Computed values

HfNi₄S₄ (I4̄2m), (110)-plane biaxial strain: +0.5% | DFT-r2SCAN | average volume per atom: 16 Å^3/atom